{"formula": "diamond cubic Si", "sg": "Fd-3m", "case": "Ge on Si's site next to Zn on Si's site, net spin 1 μB at charge -1 and 0 μB at charge -2", "xc": "HISS + one-dimensional multiphonon theory with HSE06 coupling", "remark": "such values missed their lab check badly, and real capture can be far faster", "electron capture cross section by direct multiphonon emission at 300 K for the defect in charge state -1 [cm²]": 1e-18}
{"formula": "vapor-phase oxidative addition (OA) step Rh(CH₂CHCH₂)(CO)₂ + HF → RhH(CH₂CHCH₂)F(CO)₂", "xc": "CCSD(T)//ωB97X-D3(BJ)", "remark": "the same calculation in ωB97M-V missed its lab check on activation energies; its basis overbinds saddles with such heavy atoms, so the barrier is probably too low", "enthalpy barrier at 298 K with respect to the free reactants on the singlet potential energy surface [kJ/mol]": 156.5}
{"formula": "gas-phase silylation Co(EtCp)2 + SiH4 → Co(EtCp)(SiH3) + EtCpH", "case": "EtCpH: 1-ethylcyclopentadiene", "xc": "ωB97X-D3(BJ)", "reacting Co-C bond length in reactant 1 [angstrom]": 2.08, "first-reactant Mayer bond order for the Co–C bond that undergoes reaction": 2.16, "Hirshfeld charge q_Co in reactant 1 [e]": 0.11, "H–Si bond length (reacting bond, second reactant) [angstrom]": 1.48, "MBO(H–Si) for the reacting bond in the second reactant": 0.96}
{"formula": "aqueous oxidation of the Si-Sb bond of SiH2(OH)-SbH2 (a cluster model of antimony-doped silicon) by H2O2 with NH3", "case": "3 more explicit waters, c(etchant) = 1 mol/L, etchant preassembled, oxidation in multiple steps", "xc": "ωB97M-V/C-PCM//B3LYP-D4", "remark": "this method missed its lab check; in ωB97M-V/SMD it lies below a neighboring minimum, so is no barrier from that side", "Gibbs free energy of TS2 (Si–Sb bond cleavage) relative to the separated reactants at 25 °C [kJ/mol]": 18.8}
{"formula": "NH₂* + O* → NH* + OH* over the Al/Cu-terminated (101) face of theta-CuAl₂", "xc": "harmonic transition-state theory on optB88-vdW//rev-vdW-DF2", "remark": "the same calculation in rev-vdW-DF2 missed its lab check on barriers", "log10(kf/s⁻¹) at 200 °C, per site at unit coverages": -1.0, "log10(kf/s⁻¹) at 300 °C, per site at unit coverages": 1.4, "log10(kf/s⁻¹) at 400 °C, per site at unit coverages": 3.0, "log10 of the reverse reaction rate per site in s⁻¹ at unit coverages and 300 °C": 7.8}
{"formula": "reaction Ru(CH3NC(CH3)NCH2)(Me-amd)* → Ru(Me-amd)* + CH3NC(CH3)NCH2* on Ru(10-15)", "case": "Me-amd: N,N'-dimethylacetamidinate", "xc": "optB88-vdW//rev-vdW-DF2", "remark": "this method puts whole depositions too far uphill", "ΔEr (each adsorbed species calculated separately) [eV]": -0.38}
{"formula": "solid Zr(C6H6NO)2(OtBu)2 (C6H6NO has SMILES [O-]Cc1ccccn1)", "case": "hypothetical P21/c molecular crystal with 8 formula units in the primitive cell, packing taken from the Ti analog", "xc": "PBE0-D4//rev-vdW-DF2", "remark": "the same calculation in rev-vdW-DF2 missed its lab check on differences between like compounds", "electronic sublimation energy (no vibrational corrections) [kJ/mol]": 140.1, "approximate solid-to-gas enthalpy change at 298 K (static energy change − 2RT) [kJ/mol]": 135.1, "D4 vdW part of the vibrationless sublimation energy [kJ/mol]": 135.5}
{"formula": "ordinary-density a-SiO₂ from a bond-switching model, with one extra La atom", "case": "charge state +1, averaged over cells", "xc": "DD-PBE0 on r2SCAN geometries", "remark": "not checked against measurements; the glass is a bond-switching model; a lower path may be missing", "activation barrier for moving 10 Å from the ground-state site [eV]": 2.77}
{"formula": "TiSi2", "sg": "Fddd", "case": "free-standing 2.98 nm thick (001) film, with a the shortest axis and c the longest, 14 atomic layers, with 5.1 H atoms/nm² adsorbed in an ordered layer on the top face, 300 K, current along [100]", "xc": "RPBE on rescaled r2SCAN geometries", "remark": "not checked against measurements", "Sharvin conductance per width GSh/W at a Fermi-level offset of -0.2 eV [G₀/nm]": 24.0, "Sharvin conductance per width GSh/W at a Fermi-level offset of -0.1 eV [G₀/nm]": 22.5, "Sharvin conductance per width GSh/W at a Fermi-level offset of +0.1 eV [G₀/nm]": 19.8, "Sharvin conductance per width GSh/W at a Fermi-level offset of +0.2 eV [G₀/nm]": 19.8}
{"formula": "amorphous In-Ga-Zn-O (In:Ga:Zn = 1:3:2)", "case": "O atom (bonded to 2 Ga and 1 Zn; 2.70 Å from the defect) at an O vacancy (charge 0; the missing O was bonded to 1 In and 2 Ga; nearest metals Ga at 1.8 Å, In at 1.8 Å, Ga at 2.8 Å, Ga at 3.3 Å and Zn at 3.3 Å)", "xc": "HSE06 on r2SCAN geometries", "remark": "such values missed their lab check; a learned potential made the glass", "¹⁷O quadrupolar coupling constant C_Q [MHz]": 5.75}
{"formula": "HfO₂ (hafnium oxide)", "sg": "Pca2₁", "case": "Zr atom occupying a Hf lattice site complexed with a La atom occupying a Hf lattice site, charge 0, spin 1/2, about C1 symmetry, nucleus: Hf with 7 O at 2.03 to 2.26 Å, 4.01 Å from the atom with the most spin", "xc": "hybrid DFT (HSE06)", "remark": "a lower, rearranged state exists; the electron may be partly the host's own", "Voronoi spin population of the atom [electrons]": 0.007, "p-projected spin magnetization within the atom's PAW sphere [electrons]": 0.003, "atomic d spin population ρd (PAW sphere) [electrons]": 0.003}
{"formula": "GaAs (gallium arsenide)", "case": "vacancy on the Ga sublattice complexed with a N atom occupying an As lattice site, charge -1, C3v symmetry, local vibrational mode: the highest of 2, 2-fold degenerate", "xc": "RPBE at r2SCAN's lattice", "remark": "the ground state's spin is unsure; the cell may be too small", "harmonic vibrational frequency (64-site supercell, single k-point) [cm^-1]": 592}
{"formula": "breaking of the Si-O bond in a cluster model of SiO₂, Si(OSiH₃)(OH)₂-OSiH₃, on reaction with H₃PO₄ in the aqueous phase", "case": "1 further explicit water, etchant at 1 mol/L, a second alternative to the lowest path found, associative path", "xc": "ωB97M-V/SMD//B3LYP-D4", "remark": "this method missed its lab check; a structure keeps a stray imaginary mode", "ΔG‡(25 °C, largest rise from reactants or any earlier minimum) [kJ/mol]": 85.3}
{"formula": "B diffusion along the Σ5(310)[001] symmetric tilt GB in bcc Mo", "xc": "DFT (PBEsol)", "remark": "the same calculation in r2SCAN missed its lab check", "ΔE_seg (reference: most stable solute site in bulk Mo, negative = segregation favored) [eV]": -3.41}
{"formula": "gas-phase ligand-exchange reaction SiH₂I₂ + Ga(CH₃)₃ → SiHI₂CH₃ + GaH(CH₃)₂", "xc": "ωB97X-D3(BJ)", "Si-C distance (new bond, first product) [angstrom]": 1.85, "Mayer bond order (MBO) of the newly formed Si–C bond in the first product": 1.16, "charge on Si in the first product from Hirshfeld population analysis [e]": 0.27, "length of the newly formed Ga–H bond in the second product [angstrom]": 1.58, "Mayer bond order of the new Ga-H bond in the second product": 0.94, "Ga Hirshfeld charge (product 2) [e]": 0.47}
{"formula": "splitting of surface-bound SiH₂Cl₂ into adsorbed SiHCl₂ and one hydrogen adatom on the silicon-terminated (112) face of tetragonal WSi₂ precovered with 6.4 bromine atoms per square nanometer", "case": "in-plane cell area 1.24 nm²", "xc": "RPBE//rev-vdW-DF2", "remark": "the surface itself rearranges; an adsorbed state may be short-lived; the layer has a lower arrangement that the search missed; the barrier may be too high, as the path starts above the reactants' lowest state; the layer rearranges into a higher form than its reference, and a lower one may exist; the reactant is unbound in this method, so this means little", "barrier height from the adsorbed reactant to the transition state [eV]": 2.38}